First-principles data

Q: What does PBEsol with a finer k-mesh on r²SCAN+rVV10 geometries give for a metal-ferroelectric-metal stack of (001)-oriented Pca2_1 Hf₀.₅Zr₀.₅O₂ and Si-terminated CoSi₂(001) at zero bias (8 cation planes thick, ordered alloy, fluorite-type CoSi2 strained to fit the film, abrupt single-domain model, polarization counted from cubic fluorite, with 1/2 O removed and 1/2 N added for each outermost cation at its top interface, at the bottom electrode) (remark: the same calculation in r2SCAN+rVV10 missed its lab check; the electrode is strained by up to 5.1%; includes any change in the interface's bonding)?
A: The ferroelectric modulation of the electron barrier height (polarisation away from minus towards the electrode) is 0.04 eV.

Task: estimate the transition-state theory on rev-vdW-DF2//r²SCAN+rVV10 result for the reaction Si-H* + Cu(hfac)(vtms) → Si-Cu(vtms)* + Hhfac (ligand exchange on a hydrogen-ended surface; vtms = vinyltrimethylsilane) on H-terminated Si(100)-(2×1) with one H per dimer atom (1.18 nm² cell) (remark: not checked against measurements; crowded by its periodic images; the products lie above the transition state).
Answer: log10 of the first-order rate constant in s⁻¹ for barrier crossing from the adsorbed state at 100 °C 1.7, log10 of the first-order rate constant in s⁻¹ for barrier crossing from the adsorbed state at 200 °C 4.2, log10 of the first-order rate constant in s⁻¹ for barrier crossing from the adsorbed state at 300 °C 5.8 and log10 of the first-order rate constant in s⁻¹ for barrier crossing from the adsorbed state at 400 °C 6.9